BaSrSnSeS3 [Ama2] / r2SCAN+rVV10 / mean atomic volume: 29.6 Å^3/atom
NbOCl3·H2O [P21] / r²SCAN / ΔEf: -1.61 eV per atom
ZnAl2 [P-3m1] / anisotropic Eliashberg theory in PBEsol / anisotropic Eliashberg Tc: 1.1 K
SrSi2B2O8 [Pnma] / r2SCAN+rVV10 / D_calc: 3.43 g/cm^3 / E_compound − E_competing phases: -14 meV/atom / atomization energy per atom: 6.66 eV per atom